Calculations on half-Heusler NaCdAs(110) (9.2 Å film) with PBEsol yield a surface energy of 0.38 J/m^2.

With PBEsol, we obtain for ZrCrB(001) (P4/nmm, no. 129) (6.7 Å film) a surface energy of 1.89 J/m^2.

Calculations on the (100) surface of YTaAl (P4/nmm) (4.1 Å film) with r2SCAN+SOC (remark: doubtful: it includes the strain energy of another functional's geometry) yield a surface energy of 1.64 J/m^2.

With r2SCAN, we obtain for Pd$_{8}$Zn$_{2}$As(001) (Immm, no. 71) (6.6 Å film) a surface energy of 1.43 J/m^2.

Calculations on the (100) surface of In2AlSb3 (Pmmn) (12.5 Å film) with HSE06 (remark: doubtful: it includes the strain energy of another functional's geometry) yield a surface energy of 0.40 J/m^2.

With PBEsol, we obtain for the (100) surface of Rb2MgClBr3 (Immm) (5.0 Å film) a surface energy of 0.16 J/m^2.

Calculations on the (100) surface of Hf2WSi2 (P4/mbm) (9.9 Å film) with HSE06 (remark: doubtful: it includes the strain energy of another functional's geometry) yield a surface energy of 2.86 J/m^2.

Calculations on YCo$_{2}$Ga$_{2}$(100) (P4/nmm, no. 129) (8.1 Å film) with TM (remark: doubtful: it includes the strain energy of another functional's geometry) yield a surface energy of 1.80 J/m^2.

Calculations on the (110) surface of Zr2TiNbN4 (P4mm) (8.9 Å film) with r2SCAN+SOC (remark: doubtful: it includes the strain energy of another functional's geometry) yield a surface energy of 1.35 J/m^2.

Calculations on CsMoO$_{3}$(110) (P2$_{1}$/m, no. 11) (8.0 Å film) with r2SCAN yield a surface energy of 0.32 J/m^2.

With r2SCAN, we obtain for Sc$_{2}$Zr$_{2}$O$_{7}$(110) (C2/m, no. 12) (15.8 Å film) (remark: doubtful: the reference from which the result counts may be unsound) a surface energy of 0.80 J/m^2.

Calculations on Ti$_{5}$Ru$_{3}$(110) (P4/mmm, no. 123) (8.6 Å film) with HSE06 (remark: doubtful: it includes the strain energy of another functional's geometry) yield a surface energy of 2.47 J/m^2.

Calculations on a (10$\bar{1}$0) slab of SrTe (strontium telluride) (P6$_{3}$/mmc, no. 194) (15.9 Å film) with PET-OMAD-S+D3(BJ) (machine-learned potential) yield a surface energy of 0.72 J/m^2.

With PBEsol, we obtain for Pt$_{3}$Pd$_{2}$Cu(10$\bar{1}$0) (P$\bar{3}$m1, no. 164) (4.7 Å film) a surface energy of 2.05 J/m^2.

Calculations on the (110) surface of NbPd2 (I4/mmm) (7.1 Å film) with PBEsol yield a surface energy of 1.93 J/m^2.

Calculations on FeCoNi$_{3}$(110) (I4mm, no. 107) (5.2 Å film) with LDA (remark: doubtful: it includes the strain energy of another functional's geometry) yield a surface energy of 3.37 J/m^2.